DFT results

Formula & System & Theory & S(TS) − ΣS(isolated starting reactants) at 298 K and 1 bar for step 1 of 2 on the singlet path [J/(mol K)] & Zero-point energy contribution to the transition-state enthalpy relative to the separated reactants (singlet pathway, step 1 of 2) [kJ mol⁻¹] \\
\hline
gas-phase ligand exchange Rh(C2H4)2(acac) + AlCl3 → Rh(C2H4)2Cl + Al(acac)Cl2 & acac: acetylacetonate & ωB97X-D3(BJ) & -175.0 & 0.5 \\
gas-phase ligand exchange NbH3Cp2 + AlCl3 → NbH3CpCl + AlCpCl2 & - & ωB97X-D3(BJ) & -170.5 & 0.3 \\